Computed values

| Formula | Space group | Case | Theory | Photon energy at which the absorption coefficient reaches 10 μm⁻¹ [eV] | Spectral reflectance at 589 nm [%] | Refractive index at 589 nm | Extinction coefficient at 589 nm | Refractive index at 193 nm | Extinction coefficient at 193 nm |
|---|---|---|---|---|---|---|---|---|---|
| TiRuFeGe | F-43m | - | HSE | 1.964 | 47.67 | 5.408 | 0.528 | 1.581 | 3.127 |
| VAsO5 (vanadyl arsenate) | P4/nmm | on the lattice of VPO5 | rev-vdW-DF2 | 2.768 | 22.11 | 2.772 | 0.082 | 1.914 | 1.283 |